Relaxed structures from a DFT study of these cases:
- Sn on In's site with added F near the interface of amorphous HfO2 on amorphous In2O3
- Sn on In's site near the interface of amorphous HfO2 on amorphous In2O3

They can include metastable forms and reference structures, such as a clean host or a free molecule. Learned potentials proposed many of the starting structures, and made any amorphous part.

A periodic cell (FHf40In51O158Sn), relaxed in r2SCAN:
251
Lattice="11 0 0 0 11 0 0 0 26.2338" pbc="T T T"
O 10.889 9.477 0.024
O 9.533 7.12 0.235
Hf 7.729 8.137 0.194
O 5.862 9.452 0.227
Hf 5.622 5.454 0.333
O 0.025 4.584 0.401
In 1.839 5.702 0.526
O 3.932 6.431 0.526
In 9.855 0.243 0.601
O 1.081 0.8 0.588
O 7.743 0.863 0.717
O 2.721 3.674 0.998
O 2.812 9.635 1.143
In 5.74 0.333 1.345
In 0.764 2.924 1.441
In 4.37 8.273 1.408
O 3.781 1.245 1.559
O 6.544 7.173 1.644
O 8.71 9.32 1.645
O 9.914 1.99 1.865
In 10.73 8.302 1.918
In 7.941 2.853 2.059
O 5.593 4.595 2.115
O 1.496 7.19 2.082
In 2.149 0.132 2.477
O 6.098 2.003 2.598
In 4.178 3.055 2.661
O 0.971 4.692 2.955
O 8.225 4.68 3.132
O 5.696 10.122 3.144
O 0.21 10.158 3.135
O 1.34 1.916 3.3
In 7.56 9.139 3.318
O 4.29 7.434 3.375
In 6.461 5.94 3.478
In 10.13 5.278 3.7
O 9.988 7.406 3.748
In 2.361 6.387 3.781
In 10.294 1.387 3.913
O 8.285 1.91 4.051
O 3.475 4.513 4.141
In 6.35 0.841 4.445
O 4.189 1.98 4.529
O 7.124 7.588 4.521
O 2.736 10.489 4.489
In 1.565 3.532 4.703
O 10.398 3.37 4.843
In 4.279 8.949 4.837
O 8.015 10.375 4.927
In 0.875 9.562 5.084
O 2.275 7.976 5.286
O 6.408 5.041 5.437
In 8.229 3.531 5.53
O 1.348 5.536 5.593
In 8.929 7.542 5.647
In 4.754 3.701 5.728
O 10.808 0.517 5.767
O 6.434 2.374 5.824
O 9.251 5.485 5.807
O 5.197 10.551 6.019
In 3.435 0.796 6.116
O 1.974 2.412 6.434
O 10.387 8.902 6.479
O 4.648 7.868 6.662
In 9.036 10.624 6.689
In 2.747 6.707 7.028
In 10.882 5.179 7.067
O 4.231 5.132 7.243
In 6.057 6.319 7.173
O 7.613 7.907 7.217
Sn 0.64 1.342 7.519
O 4.374 2.29 7.471
O 8.306 2.64 7.503
O 2.01 10.804 7.502
F 10.687 3.121 7.597
In 6.4 1.682 7.791
In 5.774 9.376 7.858
O 7.453 10.823 8.092
O 1.688 5.008 8.189
O 10.289 0.104 8.393
O 10.196 6.616 8.438
In 3.072 3.536 8.523
O 1.793 7.655 8.595
In 0.275 9.024 8.604
O 7.279 5.234 8.669
O 4.714 10.883 8.948
In 8.248 7.187 9.138
O 5.949 7.687 9.122
O 1.59 1.999 9.302
In 8.705 3.51 9.327
In 2.731 0.135 9.592
O 6.522 2.421 9.736
O 9.487 8.916 9.722
In 0.856 5.993 9.817
O 10.479 4.336 9.947
In 8.648 10.851 10.027
O 4.022 4.177 10.223
In 6.025 4.495 10.226
O 1.318 9.872 10.38
O 9.325 1.813 10.628
In 5.584 0.791 10.752
O 6.682 9.996 10.856
In 0.344 2.838 11.083
O 7.907 7.316 11.231
In 5.644 8.001 11.165
O 3.617 0.948 11.331
O 7.856 4.294 11.307
O 3.527 7.416 11.27
O 1.649 4.754 11.543
O 0.418 7.157 11.47
O 5.716 5.903 11.773
In 9.662 8.29 11.851
In 1.956 8.597 11.903
In 3.639 5.417 11.999
O 9.002 10.31 12.093
In 8.243 2.591 12.412
O 6.662 1.228 12.47
O 1.058 1.708 12.76
O 10.209 3.687 12.849
In 7.663 5.864 12.774
In 3.128 2.146 12.941
In 0.201 5.518 12.992
O 4.41 3.705 13.14
O 5.802 8.668 13.19
In 7.089 10.297 13.157
O 0.193 9.041 13.322
O 9.485 6.803 13.455
O 3.112 9.075 13.566
In 10.211 10.835 13.677
O 9.242 1.627 14.02
O 7.179 3.517 14.168
O 3.979 6.106 14.19
O 1.503 4.094 14.284
O 3.666 1.021 14.597
Hf 0.144 2.688 14.555
O 6.702 6.044 14.609
Hf 4.522 8.123 14.741
O 8.78 9.39 14.657
Hf 5.375 4.346 14.819
O 0.793 6.521 14.767
In 2.238 10.465 14.799
O 6.881 0.377 15.138
O 0.507 0.588 15.15
Hf 10.453 8.014 15.173
Hf 2.423 5.549 15.546
Hf 7.93 2.246 15.613
O 9.678 3.657 15.646
O 1.189 8.9 15.739
O 6.212 8.473 15.832
O 3.572 3.885 15.937
O 3.858 9.787 16.084
Hf 4.92 0.654 16.198
O 5.888 2.637 16.262
O 9.212 6.554 16.283
O 3.347 7.233 16.355
Hf 7.134 6.854 16.471
Hf 8.05 10.094 16.494
O 9.136 0.841 16.568
O 0.899 2.489 16.593
O 5.679 5.382 16.73
O 10.015 9.362 16.891
Hf 9.395 4.751 17.285
Hf 0.091 0.823 17.404
O 1.736 5.1 17.392
Hf 2.268 8.575 17.389
O 8.035 3.249 17.478
O 6.241 10.752 17.486
O 3.649 1.2 17.628
Hf 2.562 3.163 17.652
O 7.819 8.392 17.78
O 1.496 10.458 17.898
Hf 6.236 4.005 18.013
O 0.658 7.523 18.129
O 7.646 5.63 18.253
O 4.394 3.466 18.563
O 10.606 4.482 18.793
Hf 9.912 8.645 18.81
O 8.477 10.411 18.805
O 10.071 1.596 19.035
O 1.489 1.716 18.956
Hf 6.567 9.698 19.129
O 3.166 9.079 19.205
Hf 2.919 0.19 19.375
Hf 1.206 5.861 19.373
O 5.831 7.86 19.365
O 2.126 3.928 19.649
O 3.147 6.297 19.582
O 9.07 7.201 19.896
O 4.96 10.743 19.914
Hf 0.234 2.962 20.137
O 6.133 4.482 20.091
Hf 7.15 6.419 20.207
O 10.492 9.921 20.249
Hf 8.941 0.617 20.422
Hf 4.085 3.691 20.532
Hf 4.031 7.7 20.506
O 7.2 1.812 20.587
O 0.518 7.44 20.657
O 3.664 1.725 20.784
O 7.191 10.252 21.054
O 0.282 4.934 21.195
O 1.922 10.777 21.208
O 9.575 2.509 21.338
O 8.426 5.15 21.29
Hf 5.624 0.792 21.537
O 5.488 6.671 21.501
Hf 0.851 9.121 21.729
Hf 7.449 3.501 21.825
Hf 9.903 6.546 21.836
O 1.089 2.493 21.996
O 3.194 4.736 21.998
O 7.811 7.609 21.982
O 2.795 8.089 22.043
O 5.37 2.862 22.154
O 9.327 0.139 22.368
O 10.024 8.54 22.638
O 4.256 10.932 22.724
Hf 2.46 1.067 22.827
Hf 8.057 9.57 22.877
Hf 1.315 4.457 23.029
O 6.462 4.787 23.2
O 0.657 6.475 23.225
Hf 10.23 1.809 23.279
Hf 6.499 6.806 23.365
O 6.791 0.326 23.507
O 8.202 2.78 23.507
Hf 4.447 4.401 23.623
O 6.174 8.836 23.624
O 0.8 0.618 23.811
O 2.993 2.823 23.824
O 1.175 9.057 23.817
O 9.214 6.293 23.88
O 10.744 3.679 24.007
O 4.57 6.44 23.951
Hf 2.645 7.321 23.992
O 2.503 5.237 24.523
Hf 5.04 10.303 24.516
Hf 10.493 7.88 24.675
O 8.604 9.023 24.794
O 3.131 0.407 24.864
O 3.555 8.901 24.916
O 9.366 1.14 25.012
Hf 7.439 1.786 25.1
In 9.414 4.792 25.356
O 6.903 6.556 25.407
O 4.987 3.872 25.513
O 5.489 1.128 25.559
O 1.319 7.413 25.609
Hf 1.811 10.047 25.596
In 3.533 2.226 25.868
O 7.837 3.626 26.203

A periodic cell (FHf40In51O158Sn), relaxed in r2SCAN:
251
Lattice="11 0 0 0 11 0 0 0 26.2338" pbc="T T T"
Hf 7.702 8.15 0.167
O 5.843 9.5 0.205
Hf 5.534 5.483 0.337
O 9.518 7.181 0.274
In 9.748 0.181 0.503
O 10.907 4.54 0.482
In 1.775 5.599 0.461
O 1.178 0.806 0.588
O 7.69 0.87 0.627
O 3.827 6.432 0.601
O 2.623 3.626 1.059
O 2.715 9.532 1.225
In 5.79 0.356 1.354
In 4.407 8.305 1.393
In 0.672 2.822 1.506
O 8.653 9.432 1.549
O 3.829 1.233 1.616
O 6.427 7.273 1.628
O 9.854 1.791 1.826
In 10.718 8.408 1.848
In 7.998 2.982 2.024
O 5.545 4.621 2.126
O 1.03 6.773 2.264
In 2.171 0.117 2.517
O 8.197 5.029 2.599
O 6.224 2.009 2.664
In 4.22 3.044 2.672
O 0.54 4.263 3.126
O 0.232 10.107 3.124
In 10.073 5.626 3.151
O 5.729 10.115 3.155
In 7.669 9.157 3.325
O 1.228 1.775 3.416
In 6.473 6.011 3.44
O 4.211 7.441 3.365
O 9.621 7.681 3.578
In 2.398 6.356 3.804
In 10.161 1.132 3.864
O 8.674 2.548 4.005
O 3.404 4.429 4.09
In 6.23 0.836 4.477
O 4.26 1.958 4.58
O 6.985 7.696 4.556
O 2.762 10.513 4.561
O 8.2 10.741 4.655
In 1.511 3.432 4.751
In 4.284 8.947 4.84
In 0.873 9.579 5.119
O 2.228 7.987 5.241
O 6.455 5.072 5.421
O 9.428 5.454 5.366
O 1.424 5.51 5.535
In 8.88 7.427 5.618
O 10.805 0.403 5.719
In 8.286 3.639 5.694
In 4.828 3.695 5.721
O 6.609 2.314 5.849
O 10.65 3.038 5.984
O 5.191 10.55 6.037
In 3.437 0.804 6.244
O 10.293 8.852 6.421
O 2.117 2.483 6.549
In 8.98 10.533 6.63
O 4.541 7.932 6.716
In 10.888 4.959 6.874
In 2.662 6.724 6.986
O 4.18 5.173 7.127
O 7.598 7.95 7.148
In 5.953 6.401 7.22
Sn 0.455 1.62 7.386
O 4.491 2.369 7.479
O 1.838 10.935 7.569
O 8.258 3.081 7.719
In 6.525 1.881 7.91
In 5.669 9.529 7.925
O 7.433 10.915 8.021
O 1.633 5.072 8.16
O 10.181 0.289 8.314
O 9.818 6.033 8.356
O 1.476 7.719 8.384
F 10.696 3.255 8.46
In 3.077 3.603 8.492
In 0.395 9.438 8.56
O 7.11 5.409 8.754
O 4.592 10.946 9.041
In 8.172 7.337 9.086
O 5.939 7.847 9.097
O 1.619 2.123 9.329
In 8.882 4.07 9.429
In 0.629 6.174 9.594
O 9.582 8.938 9.589
In 2.677 0.355 9.717
O 6.397 2.414 9.886
In 8.636 10.966 10.006
O 4.001 4.452 10.095
In 6.006 4.469 10.301
O 1.331 9.971 10.435
O 9.371 1.94 10.644
O 10.527 4.704 10.606
O 6.708 10.081 10.781
In 5.506 0.822 10.92
In 0.372 2.818 11.08
O 7.952 7.415 11.177
O 3.56 7.48 11.215
In 5.66 8.085 11.158
O 7.858 4.357 11.353
O 0.564 7.146 11.412
O 3.549 1.152 11.468
O 5.746 5.999 11.758
In 9.764 8.306 11.755
O 1.868 4.348 11.867
In 2.013 8.637 11.907
In 3.668 5.482 11.981
O 9.085 10.309 12.002
In 8.289 2.622 12.439
O 6.769 1.191 12.515
In 7.668 5.982 12.746
O 0.908 1.549 12.777
In 0.187 5.439 12.804
O 10.212 3.631 13.011
In 2.947 2.443 13.061
O 4.547 3.748 13.104
O 5.848 8.719 13.18
In 7.238 10.285 13.206
O 0.233 9.055 13.257
O 9.533 6.833 13.354
In 10.457 10.985 13.386
O 3.155 9.124 13.562
O 9.216 1.534 14.054
O 7.219 3.502 14.208
O 3.96 6.135 14.154
O 1.62 3.852 14.402
O 3.619 1.117 14.623
Hf 0.098 2.638 14.649
O 6.715 6.057 14.583
O 0.794 6.414 14.632
O 8.786 9.344 14.632
Hf 4.543 8.132 14.728
Hf 5.426 4.339 14.807
In 2.261 10.497 14.816
Hf 10.466 8.002 15.075
O 6.877 0.355 15.16
O 0.485 0.536 15.195
Hf 2.424 5.525 15.506
Hf 7.93 2.207 15.637
O 9.665 3.612 15.713
O 1.21 8.828 15.684
O 6.224 8.459 15.831
O 3.634 3.911 15.965
O 3.874 9.783 16.067
Hf 4.92 0.664 16.171
O 5.898 2.622 16.28
O 9.237 6.53 16.253
O 3.364 7.209 16.339
Hf 7.164 6.846 16.453
Hf 8.071 10.065 16.464
O 9.121 0.817 16.617
O 0.868 2.448 16.68
O 5.722 5.388 16.723
O 10.039 9.347 16.881
Hf 9.39 4.74 17.313
Hf 0.077 0.755 17.412
O 1.738 5.089 17.372
Hf 2.267 8.54 17.363
O 8.028 3.236 17.521
O 6.242 10.729 17.479
O 3.657 1.189 17.63
Hf 2.576 3.142 17.632
O 7.835 8.369 17.779
O 1.535 10.425 17.859
Hf 6.233 4.002 18.011
O 0.672 7.501 18.147
O 7.658 5.631 18.266
O 4.398 3.447 18.577
O 10.611 4.472 18.815
Hf 9.906 8.622 18.789
O 8.484 10.375 18.822
O 10.07 1.566 19.044
O 1.497 1.66 18.997
Hf 6.566 9.68 19.107
O 3.159 9.026 19.204
Hf 2.922 0.158 19.356
Hf 1.219 5.836 19.368
O 5.834 7.84 19.388
O 2.123 3.897 19.638
O 3.171 6.232 19.627
O 9.087 7.178 19.913
O 4.954 10.719 19.903
Hf 0.24 2.926 20.123
O 6.133 4.477 20.102
Hf 7.154 6.409 20.21
O 10.518 9.881 20.233
Hf 8.93 0.6 20.416
Hf 4.076 3.685 20.532
Hf 4.029 7.675 20.519
O 7.195 1.794 20.591
O 0.549 7.398 20.686
O 3.67 1.71 20.787
O 7.174 10.234 21.053
O 0.286 4.909 21.214
O 1.939 10.739 21.214
O 9.578 2.49 21.331
O 8.42 5.141 21.314
Hf 5.607 0.774 21.517
O 5.486 6.647 21.532
Hf 0.857 9.093 21.73
Hf 7.437 3.488 21.817
Hf 9.912 6.524 21.835
O 1.089 2.469 21.996
O 3.191 4.711 22.031
O 7.808 7.594 21.996
O 2.812 8.053 22.082
O 5.364 2.847 22.167
O 9.326 0.109 22.353
O 10.029 8.517 22.642
O 4.253 10.905 22.716
Hf 2.46 1.042 22.814
Hf 8.047 9.547 22.862
Hf 1.312 4.43 23.025
O 6.454 4.753 23.24
Hf 10.232 1.784 23.252
O 0.646 6.45 23.263
Hf 6.493 6.777 23.375
O 6.776 0.307 23.501
O 8.22 2.787 23.488
Hf 4.443 4.357 23.645
O 6.176 8.808 23.657
O 0.8 0.583 23.8
O 2.976 2.795 23.846
O 1.18 9.015 23.845
O 9.199 6.275 23.903
O 10.764 3.638 24.031
O 4.565 6.399 24.017
Hf 2.641 7.302 24.028
Hf 5.038 10.308 24.516
O 2.472 5.211 24.556
Hf 10.485 7.854 24.677
O 8.608 9.022 24.787
O 3.134 0.374 24.858
O 9.336 1.121 24.957
O 3.551 8.878 24.971
Hf 7.393 1.778 25.053
In 9.379 4.717 25.308
O 6.881 6.536 25.435
O 5.438 1.151 25.541
O 4.907 3.876 25.571
Hf 1.82 10.041 25.605
O 1.29 7.385 25.675
In 3.449 2.19 25.903
O 7.816 3.583 26.154
O 10.89 9.5 26.221

A periodic cell (FHf40In51O158Sn), relaxed in r2SCAN:
251
Lattice="11 0 0 0 11 0 0 0 26.2338" pbc="T T T"
Hf 7.716 8.128 0.181
O 5.87 9.486 0.189
Hf 5.527 5.487 0.329
O 9.533 7.138 0.276
In 1.794 5.556 0.428
O 10.932 4.499 0.479
In 9.779 0.164 0.61
O 1.11 0.777 0.588
O 3.818 6.429 0.601
O 7.708 0.851 0.672
O 2.612 3.61 1.074
O 2.748 9.535 1.161
In 5.781 0.345 1.353
In 4.421 8.311 1.357
In 0.663 2.77 1.465
O 3.813 1.218 1.585
O 6.41 7.248 1.604
O 8.665 9.387 1.567
In 10.751 8.307 1.808
O 9.838 1.788 1.942
In 7.972 2.969 2.031
O 5.539 4.623 2.115
O 0.998 6.571 2.293
In 2.174 0.071 2.497
O 6.172 2.016 2.634
In 4.206 3.041 2.649
O 8.196 5.013 2.599
O 0.409 9.907 3.011
In 10.067 5.608 3.209
O 5.718 10.144 3.161
O 0.12 3.901 3.277
O 4.216 7.529 3.349
In 7.662 9.201 3.34
O 1.379 1.789 3.399
In 6.491 6.007 3.421
O 9.672 7.657 3.604
In 2.446 6.467 3.801
O 3.401 4.518 4.022
In 10.284 1.729 4.058
O 8.389 2.494 4.1
In 6.28 0.914 4.483
O 7.002 7.689 4.525
O 4.223 2.039 4.576
O 2.76 10.534 4.574
In 1.627 3.51 4.697
In 4.307 9.024 4.835
O 8.046 10.679 4.771
In 0.827 9.596 5.043
O 2.22 8.018 5.257
O 6.399 5.108 5.424
O 1.349 5.53 5.439
O 9.351 5.454 5.407
O 10.783 0.422 5.643
In 8.878 7.461 5.618
In 4.779 3.731 5.749
In 8.14 3.705 5.76
O 6.491 2.358 5.933
O 10.59 2.995 5.925
O 5.178 10.62 6.055
In 3.411 0.844 6.217
O 10.298 8.883 6.423
O 2.071 2.529 6.514
In 8.966 10.562 6.623
O 4.536 7.983 6.703
In 10.858 4.942 6.826
In 2.635 6.771 6.973
O 4.136 5.225 7.112
O 7.584 7.966 7.142
In 5.924 6.444 7.224
Sn 0.443 1.616 7.353
O 4.41 2.395 7.519
O 1.832 10.979 7.567
O 8.213 3.053 7.751
In 5.659 9.559 7.917
In 6.444 1.862 7.962
O 1.597 5.103 8.096
O 7.424 10.929 8.062
O 10.171 0.306 8.287
O 9.801 6.034 8.335
F 10.685 3.279 8.378
O 1.476 7.744 8.394
In 3.024 3.639 8.515
In 0.385 9.459 8.539
O 7.09 5.42 8.732
In 8.164 7.342 9.072
O 5.928 7.873 9.092
O 4.607 10.98 9.059
O 1.588 2.149 9.33
In 8.877 4.056 9.429
In 0.598 6.187 9.56
O 9.576 8.95 9.577
In 2.674 0.388 9.7
O 6.355 2.433 9.925
In 8.62 10.97 10.003
O 3.985 4.518 10.075
In 5.995 4.493 10.293
O 1.335 9.99 10.413
O 9.357 1.95 10.631
O 10.539 4.689 10.577
O 6.687 10.085 10.828
In 5.486 0.831 10.962
In 0.365 2.809 11.096
O 7.952 7.421 11.164
O 3.556 7.491 11.214
In 5.649 8.098 11.156
O 7.856 4.37 11.348
O 0.56 7.145 11.391
O 3.523 1.171 11.47
In 9.765 8.312 11.74
O 5.742 6.012 11.756
O 1.871 4.342 11.876
In 2.008 8.651 11.887
In 3.662 5.494 11.984
O 9.088 10.316 11.991
In 8.284 2.632 12.439
O 6.771 1.198 12.534
In 7.663 5.997 12.738
O 0.898 1.541 12.788
In 0.187 5.444 12.79
O 10.215 3.633 13.003
In 2.938 2.455 13.074
O 4.55 3.751 13.098
O 5.853 8.704 13.19
O 0.237 9.051 13.246
In 7.236 10.279 13.196
O 9.534 6.836 13.344
In 10.444 10.972 13.402
O 3.155 9.122 13.552
O 9.216 1.537 14.052
O 7.221 3.495 14.213
O 3.956 6.133 14.152
O 1.622 3.84 14.407
O 3.622 1.114 14.622
Hf 0.096 2.631 14.65
O 6.716 6.05 14.58
O 0.794 6.402 14.626
O 8.796 9.35 14.621
Hf 4.542 8.129 14.726
Hf 5.429 4.332 14.804
In 2.262 10.492 14.808
Hf 10.47 7.992 15.069
O 6.879 0.344 15.16
O 0.486 0.527 15.2
Hf 2.425 5.517 15.506
Hf 7.931 2.197 15.638
O 9.666 3.607 15.712
O 1.214 8.818 15.677
O 6.227 8.449 15.833
O 3.637 3.904 15.962
O 3.875 9.775 16.061
Hf 4.923 0.653 16.169
O 9.239 6.519 16.25
O 5.901 2.611 16.28
O 3.365 7.198 16.341
Hf 7.166 6.834 16.451
Hf 8.073 10.055 16.46
O 9.125 0.805 16.615
O 0.869 2.44 16.682
O 5.726 5.377 16.721
O 10.039 9.325 16.872
Hf 9.394 4.731 17.316
Hf 0.081 0.747 17.415
O 1.741 5.077 17.372
Hf 2.266 8.529 17.362
O 8.034 3.223 17.521
O 6.246 10.717 17.479
O 3.66 1.176 17.63
Hf 2.58 3.13 17.631
O 7.838 8.357 17.777
O 1.535 10.412 17.861
Hf 6.238 3.989 18.008
O 0.676 7.487 18.147
O 7.662 5.619 18.264
O 4.402 3.436 18.573
O 10.616 4.455 18.817
Hf 9.905 8.605 18.783
O 8.493 10.361 18.82
O 1.502 1.644 18.998
O 10.074 1.552 19.05
Hf 6.575 9.664 19.105
O 3.167 9.009 19.201
Hf 2.929 0.142 19.355
Hf 1.227 5.817 19.366
O 5.846 7.822 19.394
O 2.13 3.881 19.638
O 3.18 6.212 19.627
O 9.095 7.157 19.909
O 4.962 10.703 19.902
Hf 0.245 2.908 20.129
O 6.142 4.455 20.1
Hf 7.161 6.385 20.215
O 10.523 9.86 20.233
Hf 8.945 0.577 20.425
Hf 4.087 3.671 20.529
Hf 4.04 7.654 20.517
O 7.212 1.774 20.599
O 0.559 7.374 20.687
O 3.681 1.694 20.784
O 7.186 10.215 21.05
O 0.294 4.885 21.216
O 1.95 10.718 21.213
O 9.594 2.46 21.349
O 8.433 5.112 21.31
Hf 5.619 0.757 21.513
O 5.492 6.619 21.535
Hf 0.865 9.07 21.724
Hf 7.456 3.461 21.831
Hf 9.921 6.499 21.834
O 1.102 2.444 22.001
O 3.202 4.692 22.032
O 7.818 7.565 21.993
O 2.821 8.029 22.079
O 5.377 2.829 22.164
O 9.338 0.082 22.366
O 10.037 8.492 22.638
O 4.266 10.897 22.716
Hf 2.476 1.024 22.811
Hf 8.05 9.523 22.861
Hf 1.32 4.404 23.024
O 6.473 4.731 23.243
Hf 10.245 1.746 23.28
O 0.656 6.424 23.264
Hf 6.508 6.759 23.38
O 6.797 0.275 23.509
O 8.237 2.745 23.501
Hf 4.46 4.336 23.639
O 6.168 8.786 23.631
O 0.823 0.545 23.805
O 2.99 2.778 23.844
O 1.186 8.98 23.835
O 9.21 6.245 23.901
O 10.777 3.611 24.037
O 4.58 6.374 24.028
Hf 2.65 7.282 24.024
Hf 5.049 10.287 24.511
O 2.484 5.188 24.552
Hf 10.489 7.833 24.67
O 8.594 8.966 24.777
O 3.144 0.366 24.863
O 3.556 8.863 24.944
O 9.377 1.083 25.008
Hf 7.434 1.731 25.075
In 9.391 4.696 25.318
O 6.898 6.515 25.433
O 5.465 1.132 25.538
O 4.904 3.865 25.574
Hf 1.805 10.033 25.576
O 1.293 7.36 25.686
In 3.486 2.182 25.893
O 7.836 3.548 26.154
O 10.879 9.47 26.197

A periodic cell (FHf40In51O158Sn, charge +2), relaxed in r2SCAN:
251
Lattice="11 0 0 0 11 0 0 0 26.2338" pbc="T T T"
O 10.896 9.48 0.037
O 9.533 7.123 0.238
Hf 7.73 8.149 0.196
O 5.873 9.457 0.232
Hf 5.646 5.445 0.338
O 0.029 4.579 0.415
In 1.858 5.685 0.51
O 3.95 6.423 0.529
In 9.847 0.244 0.595
O 1.089 0.795 0.598
O 7.745 0.883 0.715
O 2.729 3.671 1.003
O 2.809 9.606 1.18
In 5.752 0.331 1.35
In 0.772 2.905 1.425
In 4.399 8.266 1.406
O 3.79 1.24 1.566
O 8.712 9.337 1.645
O 6.557 7.178 1.656
O 9.921 1.985 1.869
In 10.724 8.315 1.922
In 7.947 2.848 2.056
O 5.598 4.587 2.122
O 1.474 7.159 2.09
In 2.164 0.132 2.491
O 6.111 1.994 2.613
In 4.191 3.049 2.663
O 0.971 4.714 2.956
O 5.698 10.104 3.147
O 0.221 10.166 3.148
O 8.209 4.652 3.185
O 1.36 1.929 3.298
In 7.563 9.113 3.314
O 4.299 7.416 3.378
In 6.439 5.944 3.487
In 10.12 5.295 3.686
O 9.958 7.416 3.732
In 2.38 6.388 3.791
In 10.311 1.372 3.903
O 8.298 1.892 4.064
O 3.472 4.495 4.146
In 6.366 0.818 4.445
O 4.222 1.97 4.541
O 7.109 7.583 4.539
O 2.751 10.492 4.497
In 1.56 3.538 4.706
O 10.402 3.374 4.815
In 4.296 8.948 4.83
O 8.017 10.354 4.927
In 0.887 9.568 5.096
O 2.283 7.98 5.286
O 6.395 5.034 5.442
In 8.216 3.551 5.482
O 1.354 5.541 5.591
In 8.925 7.549 5.649
In 4.743 3.708 5.742
O 10.815 0.52 5.764
O 6.427 2.37 5.821
O 9.252 5.489 5.798
O 5.213 10.557 6.022
In 3.439 0.79 6.124
O 1.974 2.417 6.434
O 10.389 8.903 6.479
O 4.65 7.868 6.659
In 9.039 10.633 6.681
In 2.747 6.71 7.031
In 10.877 5.173 7.054
In 6.056 6.317 7.164
O 7.607 7.903 7.222
O 4.226 5.136 7.259
Sn 0.638 1.341 7.515
O 4.37 2.294 7.467
O 8.289 2.626 7.458
O 2.01 10.801 7.492
F 10.658 3.111 7.587
In 6.377 1.646 7.78
In 5.785 9.369 7.84
O 7.463 10.814 8.102
O 1.672 5 8.182
O 10.287 0.104 8.388
O 10.196 6.617 8.428
In 3.057 3.531 8.518
O 1.79 7.646 8.606
In 0.261 9.01 8.591
O 7.278 5.226 8.662
O 4.727 10.892 8.923
In 8.247 7.177 9.132
O 5.944 7.691 9.12
O 1.585 1.992 9.298
In 8.683 3.49 9.306
In 2.73 0.12 9.571
O 6.535 2.412 9.712
O 9.479 8.908 9.72
In 0.835 5.979 9.808
O 10.452 4.324 9.938
In 8.666 10.848 10.018
O 4.012 4.134 10.229
In 6.009 4.482 10.202
O 1.302 9.872 10.356
O 9.321 1.809 10.617
In 5.579 0.793 10.729
O 6.653 9.986 10.885
In 0.34 2.827 11.068
O 7.89 7.319 11.223
In 5.629 7.994 11.151
O 3.616 0.899 11.32
O 7.833 4.273 11.3
O 3.513 7.419 11.28
O 1.635 4.743 11.525
O 0.396 7.141 11.461
O 5.695 5.898 11.739
In 9.648 8.287 11.844
In 1.917 8.595 11.873
In 3.626 5.396 11.984
O 8.98 10.306 12.092
In 8.252 2.577 12.407
O 6.654 1.22 12.452
In 7.648 5.849 12.731
O 1.065 1.706 12.755
O 10.199 3.674 12.842
In 3.138 2.112 12.913
In 0.196 5.509 12.979
O 4.4 3.682 13.124
O 5.773 8.644 13.188
In 7.069 10.284 13.151
O 0.178 9.027 13.308
O 9.466 6.781 13.442
O 3.051 9.065 13.557
In 10.199 10.809 13.689
O 9.241 1.603 14.02
O 7.167 3.438 14.175
O 3.945 6.088 14.168
O 1.476 4.11 14.272
Hf 0.14 2.679 14.54
O 3.685 0.991 14.576
O 6.681 5.96 14.56
Hf 4.432 8.088 14.694
O 8.781 9.366 14.655
Hf 5.361 4.276 14.812
O 0.798 6.532 14.761
In 2.211 10.481 14.776
O 6.89 0.336 15.123
O 0.501 0.6 15.155
Hf 10.394 7.946 15.159
Hf 2.409 5.519 15.538
Hf 7.937 2.201 15.623
O 9.664 3.597 15.663
O 6.18 8.411 15.704
O 1.082 8.964 15.776
O 3.563 3.851 15.92
O 3.807 9.767 16.09
Hf 4.913 0.646 16.2
O 9.155 6.458 16.221
O 5.878 2.592 16.261
O 3.303 7.233 16.321
Hf 7.109 6.777 16.406
Hf 8.044 10.061 16.486
O 9.172 0.766 16.582
O 0.926 2.519 16.579
O 5.665 5.332 16.711
O 9.887 9.048 16.943
Hf 9.376 4.714 17.294
Hf 0.106 0.899 17.432
O 1.774 5.089 17.402
Hf 2.305 8.619 17.372
O 8.022 3.206 17.492
O 6.264 10.778 17.483
O 3.6 1.148 17.609
O 7.57 8.393 17.647
Hf 2.579 3.159 17.661
Hf 6.239 3.984 18.028
O 1.329 10.401 18.011
O 0.764 7.495 18.116
O 7.636 5.622 18.236
O 4.412 3.409 18.569
O 10.622 4.502 18.782
O 8.545 10.298 18.823
O 10.053 1.633 19.033
O 1.489 1.733 18.96
Hf 10.161 8.661 18.969
Hf 6.581 9.713 19.136
O 3.187 9.098 19.178
Hf 2.918 0.2 19.41
Hf 1.25 5.861 19.357
O 5.83 7.894 19.4
O 3.182 6.298 19.607
O 2.144 3.934 19.652
O 9.035 7.309 19.843
O 4.968 10.759 19.917
Hf 0.232 2.992 20.147
O 6.128 4.506 20.085
Hf 7.148 6.444 20.202
Hf 8.948 0.616 20.431
O 10.536 10.031 20.374
Hf 4.096 3.704 20.538
Hf 4.036 7.727 20.522
O 7.208 1.833 20.581
O 0.459 7.553 20.585
O 3.666 1.735 20.792
O 7.204 10.279 21.055
O 0.299 4.99 21.175
O 1.966 10.782 21.232
O 9.581 2.533 21.34
O 8.449 5.182 21.253
Hf 5.635 0.813 21.544
O 5.494 6.694 21.502
Hf 7.468 3.525 21.815
Hf 9.896 6.59 21.843
Hf 0.88 9.163 21.805
O 1.1 2.533 21.994
O 3.203 4.747 22.001
O 7.827 7.617 21.985
O 5.382 2.882 22.148
O 2.784 8.106 22.05
O 9.287 0.191 22.394
O 10.026 8.574 22.664
O 4.266 10.958 22.735
Hf 2.474 1.1 22.838
Hf 8.059 9.598 22.893
Hf 1.319 4.492 23.017
O 6.474 4.814 23.179
O 0.674 6.526 23.186
Hf 10.233 1.84 23.283
Hf 6.501 6.829 23.37
O 6.793 0.347 23.519
O 8.201 2.815 23.51
Hf 4.459 4.416 23.619
O 6.178 8.858 23.619
O 0.794 0.628 23.772
O 3.013 2.84 23.833
O 9.237 6.308 23.878
O 4.573 6.456 23.945
O 1.189 9.074 23.862
O 10.753 3.716 24.003
Hf 2.655 7.336 24.01
O 2.501 5.254 24.521
Hf 5.043 10.321 24.52
Hf 10.495 7.897 24.693
O 8.607 9.045 24.809
O 3.124 0.417 24.874
O 3.567 8.91 24.942
O 9.376 1.186 25.024
Hf 7.439 1.81 25.098
In 9.418 4.809 25.365
O 6.907 6.569 25.407
O 5.004 3.879 25.505
O 5.491 1.137 25.569
O 1.316 7.399 25.619
Hf 1.829 10.054 25.635
In 3.554 2.235 25.871
O 7.829 3.659 26.217
